Task: estimate the r2SCAN result for tetragonal ScHf<sub>2</sub>Al<sub>2</sub> (P4/mbm).
Answer: L* (CIELAB colour) 72, CIELAB a* (+ red, − green) 3, CIELAB b* (+ yellow, − blue) 5 and CIE 1976 a,b chroma 5

Task: estimate the r2SCAN result for monoclinic AgCrZrS<sub>4</sub> (P2).
Answer: electron DOS effective mass 1.3 m_0, effective density of states in the conduction band at room temperature 3.6e+19 cm^-3, energy separation to the next conduction band of the same spin 0.12 eV, effective mass (holes) 0.77 m_0, m<sub>dh</sub>* 1.3 m_0 and valence band effective density of states N<sub>v</sub> at room temperature 3.9e+19 cm^-3

Q: What does r2SCAN+rVV10 give for Ba4H4ICl3 (P4mm)?
A: The V/N is 24.6 Å³/atom.

Q: What does r2SCAN give for NbIr2Pt (P4/mmm)?
A: The elastic shear modulus is 176 GPa, the Young's modulus E is 445 GPa, the Poisson ratio is 0.27, the mass density is 18.5 g/cm3, the bulk modulus of elasticity is 317 GPa and the universal anisotropic index is 0.19.